DFT results

According to r²SCAN+rVV10, GeSi2O6 in Pnma (remark: or more) has a hole mass in the heaviest direction of 50 mₑ.
According to r2SCAN meta-GGA, the (011) surface of OsWSc in Imma has a surface energy of 2.6 J/m².
At the r2SCAN meta-GGA level, NaLi3S2 in P21/m shows a magnetic moment of 0.0 μB per atom.
According to r2SCAN meta-GGA, AuAgTi6 in Pm-3 has a shear modulus of 66 GPa and a Young's modulus of 170 GPa.
According to r2SCAN meta-GGA, Cu16Se3S5 in P2 has a magnetic moment of 0.0 μB per atom.
According to the study of adsorption in HSE06+D4 (starting from r²SCAN's structures), the (010) surface of In2ZnGeN4 in Pna2_1 has an adsorption energy of O by HSE06+D4 of 2.07 eV, an adsorption energy of S by HSE06+D4 of -0.60 eV and an adsorption energy of O less that of S by HSE06+D4 of 2.67 eV.
At the r²SCAN+rVV10 level, the (01-12) surface of SbTe3 in P-3m1 shows a surface energy of 0.3 J/m².
At the r²SCAN+rVV10 level, Ir2Si3Te3 in R-3 shows a bulk modulus of 119 GPa.
At the HSE06 hybrid DFT level, K2H(NH2) in Pnna shows a magnetic moment of 0.0 μB per atom.
At the r2SCAN meta-GGA level, the (110) surface of AlInBeSiP4 in I-4 (remark: may be polar) shows a surface energy of 1.1 J/m².
At the r2SCAN meta-GGA level, Li5CoN3 in C2/m shows a largest atomic moment of 2.43 μB, a magnetisation of 0.00 T and a lead of parallel spins over the best other order of -156 meV per magnetic atom.
According to r2SCAN meta-GGA, V7BiBa12O32 in Cm has a magnetic moment of 0.0 μB per atom.
At the r²SCAN+rVV10 level, the neutral bismuth vacancy (VBi) in MgBi4S7 in C2/m (μ_Bi at the Bi-rich limit) shows a formation energy of 2.9 eV.
According to r2SCAN meta-GGA, the (100) surface of RuWV6 in I4/mmm has a surface energy of 3.0 J/m².
At the r2SCAN meta-GGA level, Y2Ca3O6 in P-3m1 shows a shear modulus of 64 GPa and a Young's modulus of 165 GPa.
According to r2SCAN meta-GGA, the (110) surface of Ti3Cu3O in Fd-3m has a surface energy of 2.0 J/m².
At the r²SCAN+rVV10 level, the (110) surface of PdCs4Te2Br2 in Cmmm shows a surface energy of 0.3 J/m².
At the GW (G0W0@r²SCAN) level, TaGaCs2Se4S in C2 (start: r²SCAN) shows a computed band gap of 1.4 eV.
At the r²SCAN+rVV10 level, CuPdSr in Imma shows a bulk modulus of 79 GPa.
According to r²SCAN+rVV10, Tl(IO3)(SeO4) in P21 has a bulk modulus of 31 GPa.
At the r2SCAN meta-GGA level, W2Y3SbO12 in P2 shows a bulk modulus of 135 GPa.
At the r2SCAN meta-GGA level, the (01-12) surface of Na3AgMo2O8 in R-3m shows a surface energy of 0.5 J/m².
According to r²SCAN+rVV10, Zn3ScSr in R-3m has a formation energy of -0.3 eV per atom.
At the r2SCAN meta-GGA level, the (112) surface of Ni2SrB2C in I4/mmm (ISPIN = 1) shows a work function of 3.5 eV.